Computed values

single Pb atom adsorbed on clean TiN(100)
functional: r2SCAN+rVV10
remark: the program warned about an electronic state
nearest-neighbour distance to N at the saddle point for the most facile hop: 2.65 Å
perpendicular height at the transition state for the most favourable hop, referenced to the clean surface's highest atom: 2.21 Å
Bader charge at the saddle point of the lowest-barrier hop: 0.04 e
magnitude of the Hirshfeld atomic spin population N↑ − N↓ of the adatom at the easiest hop's saddle point: 0.00 Bohr magnetons

a single Mn adatom on bare cubic TaN(100), distorted
functional: rev-vdW-DF2
remark: a soft, vacancy-free slab, unlike the real crystal
nearest-neighbour distance to N at the saddle point for the most facile hop: 2.60 Å
perpendicular height at the transition state for the most favourable hop, referenced to the clean surface's highest atom: 1.71 Å
Bader charge at the saddle point of the lowest-barrier hop: 0.14 e
magnitude of the Hirshfeld atomic spin population N↑ − N↓ of the adatom at the easiest hop's saddle point: 4.36 Bohr magnetons